Sc5IrNi4 [P4/mmm], (101) surface, 9.2 Å film / HSEsol+SOC / calculated energy gap 0.0 eV
trigonal ordered Hf₀.₈Zr₀.₂S₂ [P3̄m1, trigonal], Nb incorporated on the Hf sublattice (site 1 of 2), 1 in 12 / DD-r²SCANH (remark: doubtful) / calculated widest gap in the density of states around EF 0.759 eV / total spin magnetic moment of the cell 0.500 μB / largest single-site spin moment (m_max) 0.365 μB
tetragonal ordered Pt₃Al₀.₅Ga₀.₅ [I4̄2m, tetragonal] / BLYP / electronic DOS in a window of about ±0.4 eV centered on the Fermi energy 0.536 states/eV per atom
trigonal AcCuTeO₆ (112̄0) [P312, trigonal], 10.4 Å film / PBEsol / IP 6.3 eV
ScNi6Si6 [P-31m], Co substituting for Ni, 1 in 18 / r²SCAN / electronic DOS in a window of about ±0.4 eV centered on the Fermi energy 0.523 states/eV per atom
orthorhombic Zn₂SiO₅ [Imm2, orthorhombic], B incorporated on the Si sublattice, 1 in 4 / PBEsol (remark: doubtful) / total spin magnetic moment of the cell 0.022 μB / largest single-site spin moment (m_max) 0.155 μB
rhombohedral CoOsF₆ (112̄0) [R3̄, rhombohedral], 13.0 Å film / r²SCAN / largest single-site spin moment (m_max) 2.700 μB
monoclinic Ni₇Zn₃ [C2/m, monoclinic], Al incorporated on the Ni sublattice (site 2 of 4), 14.3% Al / BEEF-vdW / electronic DOS in a window of about ±0.4 eV centered on the Fermi energy 0.837 states/eV per atom / total spin magnetic moment of the cell 0.000 μB / largest single-site spin moment (m_max) 0.000 μB
In5Al3As2Sb6 [Pm], Se substituting for As (next to 3 Al and 1 In), 1 in 4 / LDA (remark: doubtful) / energy of substitution 0.0 eV
tetragonal Cs₅HBr₄ (001) [I4/mmm, tetragonal], 17.6 Å film / r²SCAN+D3(BJ)+SOC (remark: doubtful: it includes the strain energy of another functional's geometry) / specific surface energy 0.1 J/m2
Pt9Cu3B5 [P-62m], neutral Cu vacancy, 34-atom cell / HISS / electronic DOS in a window of about ±0.4 eV centered on the Fermi energy 0.150 states/eV per atom
MnCoTe2 [P-4m2] / HSE06 (remark: doubtful) / largest single-site spin moment (m_max) 4.124 μB
Ti2TlC [P63/mmc] / r²SCAN / a 3.164 Å / unit-cell parameter c 14.12 Å [experiment: a = 3.15, c = 13.98 Å (MAX phase)]
trigonal Mg₃Zn₃S₄Se₂ [P3m1, trigonal], P incorporated on the S sublattice (site 3 of 4), 6.25% P / r²SCAN / a 3.967 Å / unit-cell parameter c 19.61 Å / average nearest-neighbor distance at the 4-coordinate dopant site 2.372 Å / relative change in mean atomic volume 0.192 %
tetragonal SrLaAs₂O₈ [I4̄, tetragonal], Si incorporated on the As sublattice (site 1 of 2), 1 in 4 / PBEsol / energy of substitution -2.1 eV
trigonal U₂N₃ (0001) [P3̄m1, trigonal], 17.0 Å film / PBEsol / net magnetic moment μ 0.6 Bohr magnetons per atom
Ca₃Pd, (010)-oriented film, about 10 Å thick, with Sr for the outermost Ca / HSE06 / electron work function 2.4 eV
orthorhombic Mo₂WPt₆CuNi₂ [Cmmm, orthorhombic] / PBEsol / electronic DOS in a window of about ±0.4 eV centered on the Fermi energy 0.964 states/eV per atom / formation energy referenced to the Cmmm phases of Mo₂WPt₆Cu₃ and Mo₂WPt₆Ni₃ 7.134 meV atom⁻¹
monoclinic ordered Mg₀.₁₂₅Cd₀.₁₂₅Zn₀.₇₅O [Pm, monoclinic], neutral vacant O site (site 1 of 8), 32-atom cell / DD-r²SCANH / calculated widest gap in the density of states around EF 3.174 eV / calculated highest occupied to lowest unoccupied eigenvalue gap 3.174 eV
hexagonal BaZnPb [P6₃/mmc, hexagonal], Mg incorporated on the Zn sublattice, 1 in 8 / optB88-vdW / calculated highest occupied to lowest unoccupied eigenvalue gap 0.000 eV
tetragonal ZnO (110) [I4cm, tetragonal], 13.5 Å film / LDA / electron affinity 5.0 eV [experiment: ZnO (P63mc): electron affinity = 4.45 eV]
monoclinic Pt₃S₂Se₂Te₂ [Cm, monoclinic] / HSE06 / electronic DOS in a window of about ±0.2 eV centered on the Fermi energy 0.156 states/eV per atom
NbPdGa [I4mm], (110) surface, 10.2 Å film / PBEsol / electron work function 4.3 eV
Co10Ni3Pt3 [Imm2] / PBEsol / calculated energy gap 0.0 eV
tetragonal CaAg₂GaS₄ (100) [I4̄2m, tetragonal], 13.6 Å film / MACE-MPA-0 (machine-learned potential) / specific surface energy 0.2 J/m2
Be2CdSe3 [Fdd2], (010) surface, 17.4 Å film / HSE06 / specific surface energy 0.4 J/m2
trigonal GaB₂P₂Sb [P3m1, trigonal] / r²SCAN / CBM effective mass 0.33 m0
body-centered cubic Ti / revTPSS / electronic DOS in a window of about ±0.4 eV centered on the Fermi energy 2.278 states/eV per atom
monoclinic Pb₃CdSeTe₃ (010) [Cm, monoclinic], 11.0 Å film / PBEsol / IP 4.5 eV
orthorhombic Cu₂ZnAl₂ (100) [Pmmn, orthorhombic], 8.1 Å film / r²SCAN / calculated energy gap 0.0 eV
orthorhombic Hf₂Zr₄FeSn₂ [Amm2, orthorhombic] / PBEsol / E_form -0.4 eV atom⁻¹
orthorhombic TiTa₂Mo [Immm, orthorhombic], Zr incorporated on the Ta sublattice, 1 in 18 / r²SCAN / electronic DOS in a window of about ±0.4 eV centered on the Fermi energy 1.108 states/eV per atom